Simulation summary

compound  space group  method  formation energy [eV/atom]  measured
skippenite (Bi2TeSe2)  R-3m, rhombohedral  r2SCAN+D4  -0.3  formation enthalpy -0.265 eV/atom
L10 AgAu  P4/mmm, tetragonal  r2SCAN  -0.1  Ag0.5Au0.5 (alloy, Fm-3m): formation enthalpy -0.95 kcal/mol (solid solution)
La4Al6O15  C2/c  r2SCAN  -3.4  -
Fe5Ni4  I4/mmm  r2SCAN  -0.1  -
InAlSe3  P61, hexagonal  r2SCAN+rVV10  -0.8  -
AuAs2  C2/c, monoclinic  r2SCAN  0.0  -
scandium aluminate perovskite  -  r2SCAN0  -3.7  -
Ca3Lu4O9  R32, rhombohedral  r2SCAN  -3.5  -